| crystal | symmetry | functional | remark | result |
|---|---|---|---|---|
| Ba2AlTaO6 (barium aluminum tantalate) | No. 225 | r2SCAN+D3(BJ)-ATM | doubtful | direction-averaged hole mass m_h (harmonic mean) 1.226 m0 |
| In1 N6 Sc1 W2 | No. 6 | GGA-PBEsol | - | direction-averaged hole mass m_h (harmonic mean) 0.855 m0; Voigt–Reuss–Hill shear modulus 45.14 GPa; aggregate Young's modulus Y (VRH) 119.2 GPa; largest normal-mode wavenumber at the simulation cell's Brillouin-zone center 956.2 cm-1; energy of mixing ΔE_mix (reference states: ScWN3 and InWN3, both in space group P21/m) 21.83 meV atom⁻¹; Hill-averaged Poisson ratio 0.320 |
| Ba3 La4 O9 | No. 155 | GGA-PBEsol | - | direction-averaged hole mass m_h (harmonic mean) 2.262 m0; Voigt–Reuss–Hill shear modulus 31.51 GPa; aggregate Young's modulus Y (VRH) 85.25 GPa; elastic constant C11 150.2 GPa; elastic constant C12 85.98 GPa |
| Sn6S3TeSe2 | Cm | BLYP | doubtful: it relaxed to a cell whose proportions differ from the given one's by over 8% | direction-averaged hole mass m_h (harmonic mean) 0.444 m0; energy of mixing ΔE_mix (reference states: Sn2STe and Sn2SSe, both in space group Cm) 3.130 meV atom⁻¹ |
| Cs2 I5 Li3 | No. 12 | GGA-PBEsol | - | direction-averaged hole mass m_h (harmonic mean) 0.876 m0; Voigt–Reuss–Hill shear modulus 6.07 GPa; aggregate Young's modulus Y (VRH) 15.61 GPa; Hill-averaged Poisson ratio 0.287; longitudinal wave speed c_L in a polycrystal 2.224 km/s |
| Au4 Br1 Cl1 K5 Rb1 | No. 44 | r²SCAN | - | direction-averaged hole mass m_h (harmonic mean) 0.271 m0; largest normal-mode wavenumber at the simulation cell's Brillouin-zone center 149.6 cm-1; energy of mixing ΔE_mix (reference states: Rb6Au4BrCl and K6Au4BrCl, both in space group I4/mmm) 1.566 meV atom⁻¹ |
| Al1 Ba2 Ge1 P1 | No. 11 | HLE17 | doubtful: the gap is so narrow that the bands may be inverted | direction-averaged hole mass m_h (harmonic mean) 0.248 m0 |
| Hg3 Se7 Zn4 | No. 146 | r²SCAN | - | direction-averaged hole mass m_h (harmonic mean) 0.155 m0 |
| Cd1 S3 Sn1 | No. 62 | r²SCAN | doubtful: the gap is so narrow that the bands may be inverted | direction-averaged hole mass m_h (harmonic mean) 0.272 m0 |
| Si3GeCl8 | Pm | LDA | - | direction-averaged hole mass m_h (harmonic mean) 0.628 m0; largest normal-mode wavenumber at the simulation cell's Brillouin-zone center 612.3 cm-1; energy of mixing ΔE_mix (reference states: SiCl2 and GeCl2, both in space group Pnma) 1.287 meV atom⁻¹ |
| Ag1 H6 Rh1 Sr1 | No. 216 | optB88-vdW | - | direction-averaged hole mass m_h (harmonic mean) 1.297 m0 |
| Rb4SSe | R-3m | r2SCAN-L | doubtful | direction-averaged hole mass m_h (harmonic mean) 3.091 m0 |
| Zn3V2O8 (trizinc divanadate) | No. 2 | GGA-PBEsol | - | direction-averaged hole mass m_h (harmonic mean) 2.097 m0; Voigt–Reuss–Hill shear modulus 28.64 GPa; aggregate Young's modulus Y (VRH) 75.82 GPa; Hill-averaged Poisson ratio 0.324; longitudinal wave speed c_L in a polycrystal 4.982 km/s |
| Cs1 Li1 Te2 Zn1 | No. 156 | optB86b-vdW | - | direction-averaged hole mass m_h (harmonic mean) 0.402 m0 |
| Cd1 Hg1 S8 Sb4 | No. 12 | BEEF-vdW | - | direction-averaged hole mass m_h (harmonic mean) 0.711 m0 |
| Al2 In1 N4 Sc1 | No. 10 | WC | doubtful | direction-averaged hole mass m_h (harmonic mean) 0.558 m0 |